With MACE-MPA-0 (machine-learned potential), we obtain for YGaAl6N8 (C2/m) a shear modulus (Hill average) of 135.1 GPa, a Young's modulus (Hill average) of 336.5 GPa, a Poisson's ratio (Hill average) of 0.245, a longitudinal speed of sound in a polycrystal of 9.240 km/s, a transverse speed of sound in a polycrystal of 5.371 km/s and an elastic Debye temperature of 835.2 K. Calculations on Zn4S3O (Cm, #8) with PBEsol+D3 yield a volume of 17.0 Å³ per atom. Calculations on SnWO5 (I4mm, #107) with PBE yield a mean electron mass of 1.01 electron masses. Calculations on Ge2ZrTiO6 (I4mm) (at 5 GPa) with r2SCAN yield a theoretical band gap of 1.76 eV. Calculations on InScO3 (R32, #155) with PBE yield an energy of formation of -2.49 eV per atom. With LDA, we obtain for TaWS2Se2 (P3m1) (+0.5% biaxial strain in the (0001) plane) a density of states within about 0.4 eV of the Fermi level of 0.341 states/eV per atom. With PBEsol, we obtain for Sr2TiVO6 (P4/mmm, #123) ([100]–[001] shear strain: +2.25%) a net moment of 0.06 μB per atom. Calculations on TaMo3S8 (Imm2, #44) (-2.25% isotropic strain within the (010) plane) with r2SCAN+D3(BJ) yield a density of states within about 0.4 eV of the Fermi level of 0.260 states/eV per atom, an energy relative to the unstrained cell of 17.38 meV/atom and a mean in-plane stress, positive in tension of -6.843 GPa. With PET-OMat-S (machine-learned potential), we obtain for NbCo2Mo (P4mm, #99) a lowest optical phonon at the zone centre (negative if imaginary) of 143.8 cm⁻¹. With PBE, we obtain for MnS (manganese sulfide) (R-3m, #166) ([0001] axis strained uniaxially by +0.8%) a largest spin moment on one atom of 4.043 μB, an energy relative to the unstrained cell of 0.240 meV/atom and a uniaxial stress, positive in tension of 0.771 GPa. As measured, unstrained MnS (α, Fm-3m) has an ordered moment of 5 μB (for Mn, low temperature, neutron diffraction). With HSE06@PBE, we obtain for Zn2SSe (P3m1) a theoretical smallest direct gap of 2.525 eV. Calculations on Mg2SSe (P4/mmm) (-0.75% uniaxial strain along [110]) with LDA yield a mean electron mass of 0.31 electron masses. With PBEsol, we obtain for a freestanding sheet of Bi3InSeSTe4 (remark: doubtful) an electron affinity of 4.51 eV. With PBEsol, we obtain for Y2O2Se (yttrium oxyselenide) (P-3m1, #164) (lattice fixed to that of La2O2Se) (remark: without LO-TO splitting) a top optical phonon of 409 cm⁻¹. With PBEsol, we obtain for CrTaN2 (Cm, #8) (lattice fixed to that of CrMoN2) a density of states within about 0.2 eV of the Fermi level of 0.483 states/eV per atom, a mean Fermi velocity of 4.192 10⁵ m/s, a spin polarisation near the Fermi level of 12.72 % and a largest spin moment on one atom of 0.362 μB. Calculations on FeCoO2 (P4/mmm, #123) (+1.5% isotropic strain within the (001) plane) with PBEsol (remark: not the ground state) yield a density of states within about 0.2 eV of the Fermi level of 0.934 states/eV per atom, a mean Fermi velocity of 1.434 10⁵ m/s, a spin polarisation near the Fermi level of -76.50 %, a largest spin moment on one atom of 3.694 μB, an energy relative to the unstrained cell of 3.705 meV/atom and a mean in-plane stress, positive in tension of 4.154 GPa.